Computed values

Q: What does r²SCAN+rVV10 give for BaSmCuSe₂S [Cmcm, #63]?
A: The E_f is -1.91 eV atom⁻¹.

Task: estimate the r²SCAN result for LiTiCoSi [F4̄3m, #216].
Answer: E_f -0.59 eV atom⁻¹

Task: estimate the r²SCAN result for Bi₃AmRu₄O₁₄ [R3̄m, #166].
Answer: E_f -1.46 eV atom⁻¹

Task: estimate the r²SCAN+rVV10 result for LiNd5Se8 [I-4].
Answer: E_f -2.14 eV atom⁻¹

Task: estimate the r²SCAN result for CaBiTaO₆ [P3̄1c, #163].
Answer: E_f -2.31 eV atom⁻¹

Q: What does r²SCAN+rVV10 give for SrCa₅Sb₄ [C2/m, #12]?
A: The E_f is -1.15 eV atom⁻¹.

Task: estimate the r²SCAN result for GaSi₂₃ [Pm3̄n, #223].
Answer: E_f 0.13 eV atom⁻¹

Task: estimate the r²SCAN result for Au₂AgAl [P4/mmm, #123].
Answer: E_f -0.24 eV atom⁻¹

Task: estimate the r²SCAN+U result for Sr₃Fe₂ZrO₉ [P3̄m1, #164].
Answer: E_f -2.69 eV atom⁻¹

Q: What does r²SCAN give for Sr3RhCu3 [C2/m]?
A: The E_f is -0.08 eV atom⁻¹.

Q: What does r²SCAN+U give for Ba₂SrY₂Cu₂PtO₁₀ [C2/m, #12]?
A: The E_f is -2.51 eV atom⁻¹.

Task: estimate the r²SCAN+U result for BaTi₂Nb₂O₆ [P4/mmm, #123].
Answer: E_f -2.87 eV atom⁻¹

Task: estimate the r²SCAN result for Pb₂PuO₅ [C2/m, #12].
Answer: E_f -1.98 eV atom⁻¹

Task: estimate the r²SCAN result for Ca₂PtZn₂ [C2/c, #15].
Answer: E_f -0.60 eV atom⁻¹

Task: estimate the r²SCAN result for LaZrGe [P4/nmm].
Answer: E_f -0.75 eV atom⁻¹

Q: What does r²SCAN give for Ti₃MnRu₂ [P4/mmm, #123]?
A: The E_f is -0.60 eV atom⁻¹.

Task: estimate the r²SCAN result for Ca₆GaSn₂ [P6̄2m, #189].
Answer: E_f -0.60 eV atom⁻¹

Task: estimate the r²SCAN result for Ca2FePt4Ge3 [P-4m2].
Answer: E_f -0.76 eV atom⁻¹

Q: What does r²SCAN give for LaAu₂As₂ [Cmcm, #63]?
A: The E_f is -0.71 eV atom⁻¹.

Q: What does r²SCAN+U give for FeU₃(PO₄)₆ [R3, #146]?
A: The E_f is -2.77 eV atom⁻¹.

Task: estimate the r²SCAN+U result for CuCdCr4O8 [I-4m2].
Answer: E_f -2.01 eV atom⁻¹

Task: estimate the r²SCAN result for Li₅GaO₄ [Pmmn, #59].
Answer: E_f -2.09 eV atom⁻¹

Task: estimate the r²SCAN+rVV10 result for Tl₃Tm₃US₈ [R3̄m, #166].
Answer: E_f -1.73 eV atom⁻¹

Task: estimate the r²SCAN result for HgH₂P₄O₁₂ [P2₁/c, #14].
Answer: E_f -1.89 eV atom⁻¹

Task: estimate the r²SCAN+rVV10 result for Sc₄MgSb₅ [Immm, #71].
Answer: E_f -0.93 eV atom⁻¹

Q: What does r²SCAN+rVV10 give for Ba₈PdN₂ [C2/m, #12]?
A: The E_f is -0.41 eV atom⁻¹.

Task: estimate the r²SCAN result for V₄Cr [R3̄m, #166].
Answer: E_f 0.02 eV atom⁻¹

Q: What does r²SCAN give for Ca₂MgIr₃Ga₄ [P4̄m2, #115]?
A: The E_f is -0.58 eV atom⁻¹.

Q: What does r²SCAN give for YPt₂Zn₃ [Immm, #71]?
A: The E_f is -0.70 eV atom⁻¹.

Task: estimate the r²SCAN result for Na₂CuSbS₃ [P2₁/c, #14].
Answer: E_f -0.82 eV atom⁻¹

Q: What does r²SCAN+rVV10 give for Ba2SrSb2 [P4/mbm]?
A: The E_f is -1.19 eV atom⁻¹.

Q: What does r²SCAN give for Sr₄Ru₆O₁₈Cl [I23, #197]?
A: The E_f is -1.81 eV atom⁻¹.